Computed values

## FeScAs₂O₈ (space group I4̄m2, #119)
HSE06 results
electronic permittivity: 4.14
refractive index: 2.03
birefringence: 0.166
reflectance below the gap: 0.116
electronic polarisability: 16.4 Å³ per formula unit

## ZnBiO₃ (space group R3, #146)
HSE06 results
electronic permittivity: 5.58
refractive index: 2.36
birefringence: 0.146
reflectance below the gap: 0.164
electronic polarisability: 9.14 Å³ per formula unit

## chopinite Mg3(PO4)2 (space group P21/c)
r²SCAN results
electronic permittivity: 2.54
ionic permittivity: 3.39
refractive index: 1.59
birefringence: 0.035
reflectance below the gap: 0.052
electronic polarisability: 11.5 Å³ per formula unit
experimental value: refractive index = 1.54 (farringtonite, at 589 nm, least principal value)

## VTaO₄ (space group C2/m, #12)
r2SCAN+U and HSE06 results
electronic permittivity: 4.28
ionic permittivity: 10.0
refractive index: 2.07
birefringence: 0.116
reflectance below the gap: 0.121
electronic polarisability: 9.58 Å³ per formula unit

## MgCa₂As₂ (space group Cmc2₁, #36)
r2SCAN and r2SCAN+rVV10 results
electronic permittivity: 7.78
ionic permittivity: 7.01
refractive index: 2.79
birefringence: 0.019
reflectance below the gap: 0.223
electronic polarisability: 20.7 Å³ per formula unit

## Rb₅SiO₅H (space group C2/m, #12)
r²SCAN results
electronic permittivity: 2.59
ionic permittivity: 5.72
refractive index: 1.61
birefringence: 0.011
reflectance below the gap: 0.055
electronic polarisability: 18.9 Å³ per formula unit

## sulfur trioxide (space group P2₁/c, #14)
r2SCAN and r2SCAN+rVV10 results
electronic permittivity: 2.47
ionic permittivity: 2.78
refractive index: 1.57
birefringence: 0.115
reflectance below the gap: 0.049
electronic polarisability: 3.99 Å³ per formula unit

## Rb2Te2 (space group Pbam)
HSE06 results
electronic permittivity: 5.18
refractive index: 2.28
birefringence: 0.577
reflectance below the gap: 0.152
electronic polarisability: 21.5 Å³ per formula unit

## CaAlSiN3 (space group P21)
HSE06 results
electronic permittivity: 4.25
refractive index: 2.06
birefringence: 0.037
reflectance below the gap: 0.120
electronic polarisability: 8.70 Å³ per formula unit

## YGdO₃ (space group Pnma, #62)
HSE06 results
electronic permittivity: 3.95
refractive index: 1.99
birefringence: 0.060
reflectance below the gap: 0.109
electronic polarisability: 8.50 Å³ per formula unit

## RuOF (space group P4₂/m, #84)
HSE06 results
electronic permittivity: 6.37
refractive index: 2.52
birefringence: 0.583
reflectance below the gap: 0.187
electronic polarisability: 5.30 Å³ per formula unit

## SrFeN3 (space group Cmcm)
HSE06 results
electronic permittivity: 8.24
refractive index: 2.87
birefringence: 0.981
reflectance below the gap: 0.234
electronic polarisability: 11.7 Å³ per formula unit

## CuCoP₂O₈ (space group P2₁/m, #11)
HSE06 results
electronic permittivity: 4.53
refractive index: 2.13
birefringence: 0.671
reflectance below the gap: 0.130
electronic polarisability: 18.4 Å³ per formula unit

## InGeS3 (space group C2/m)
r2SCAN and r2SCAN+rVV10 results
electronic permittivity: 7.03
ionic permittivity: 5.70
refractive index: 2.65
birefringence: 0.229
reflectance below the gap: 0.204
electronic polarisability: 18.0 Å³ per formula unit

## Cd3TeS2 (space group Fdd2)
HSE06 results
electronic permittivity: 5.90
refractive index: 2.43
birefringence: 0.011
reflectance below the gap: 0.174
electronic polarisability: 24.7 Å³ per formula unit

## ZnCu₂Sr₂O₂Se₂ (space group I4/mmm, #139)
r²SCAN results
electronic permittivity: 6.51
ionic permittivity: 10.7
refractive index: 2.55
birefringence: 0.058
reflectance below the gap: 0.191
electronic polarisability: 23.4 Å³ per formula unit

## MoZrGaO₆ (space group P4₂nm, #102)
r2SCAN+U and HSE06 results
electronic permittivity: 5.19
ionic permittivity: 110
refractive index: 2.28
birefringence: 0.108
reflectance below the gap: 0.152
electronic polarisability: 14.2 Å³ per formula unit

## silica (space group R3̄, #148)
r²SCAN results
electronic permittivity: 1.93
ionic permittivity: 1.32
refractive index: 1.39
birefringence: 0.010
reflectance below the gap: 0.026
electronic polarisability: 3.03 Å³ per formula unit
experimental value: SiO2 (amorphous): electronic permittivity = 2.098 (extrapolated from visible refractive index, refractive index dispersion); SiO2 (amorphous, fused silica): refractive index = 1.45 (visible); SiO2 (quartz, P3121): size of the birefringence = 0.00918 (single crystal, at 550 nm)

## AlGaZnS₄ (space group I4̄, #82)
HSE06 results
electronic permittivity: 4.93
refractive index: 2.22
birefringence: 0.023
reflectance below the gap: 0.144
electronic polarisability: 19.8 Å³ per formula unit

## CdSiAsP (space group Cc, #9)
r²SCAN results
electronic permittivity: 10.4
ionic permittivity: 2.53
refractive index: 3.23
birefringence: 0.049
reflectance below the gap: 0.278
electronic polarisability: 16.3 Å³ per formula unit

## ZnC₆H₂O₄N₂·2H₂O (space group P1̄, #2)
r2SCAN and r2SCAN+rVV10 results
electronic permittivity: 2.95
ionic permittivity: 1.87
refractive index: 1.72
birefringence: 0.401
reflectance below the gap: 0.070
electronic polarisability: 18.0 Å³ per formula unit

## TiRu₂Si (space group Fm3̄m, #225)
r²SCAN results
electronic permittivity: 25.7
ionic permittivity: 28.2
refractive index: 5.07
birefringence: 0.000
reflectance below the gap: 0.449
electronic polarisability: 11.3 Å³ per formula unit

## Ga₂BaSe₂S₂ (space group Cccm, #66)
HSE06 results
electronic permittivity: 4.93
refractive index: 2.22
birefringence: 0.273
reflectance below the gap: 0.143
electronic polarisability: 25.7 Å³ per formula unit

## V₄O₁₃As₂ (space group P1, #1)
HSE06 results
electronic permittivity: 4.71
refractive index: 2.17
birefringence: 0.179
reflectance below the gap: 0.136
electronic polarisability: 27.6 Å³ per formula unit